We ran ωB97M-V//r²SCAN+rVV10 on SF₆ on the (001) face of fluorinated monoclinic HfO₂ with 7.6 bridging F/nm² (coverage 0.95 per nm², intact) (remark: not checked against measurements; one of several forms of this termination; the surface is metastable, as it has a lower form) and found that its binding energy to the surface (negative if bound) is -0.41 eV.
When a C atom (bonded to 3 H and C; one of 2 alike) of intact adsorbed ZnEt2 on bare (100) face of MgO (coverage 0.71 per nm²) is calculated with r²SCAN ΔSCF on r²SCAN+rVV10 geometries (remark: not checked against measurements), the core-level C 1s binding-energy shift (relative to C bonded to 3 H and C in gaseous ZnEt2) is -1.33 eV, the initial-state part of the C 1s shift (relative to C bonded to 3 H and C in gaseous ZnEt2) is -0.39 eV and the final-state (screening) part of the C 1s shift (relative to C bonded to 3 H and C in gaseous ZnEt2) is -0.94 eV.
We ran harmonic transition-state theory on optB88-vdW//rev-vdW-DF2 on the reaction Ir(EtCp)(chd)* + O* → Ir(cyclo[CH2CHCHCHCHCH])(EtCp)* + OH* on Ir(111) (chd: 1,3-cyclohexadiene) (remark: the same calculation in rev-vdW-DF2 missed its lab check on barriers) and found that its log10(kf/s⁻¹) at 200 °C, per site at unit coverages is 1.4, its log10(kf/s⁻¹) at 300 °C, per site at unit coverages is 3.6, its log10(kf/s⁻¹) at 400 °C, per site at unit coverages is 5.2 and its lg(k_rev/s⁻¹) at 300 °C, site-normalised, unit coverages is -15.4.
When the gas-phase reaction SnCl → Sn + Cl is calculated with PBE0-D3(BJ) (remark: spin-orbit coupling is treated only roughly), the BDE at 298 K is 366.0 kJ mol⁻¹ and the reaction entropy at 298 K and 1 bar is 80 J/(mol K).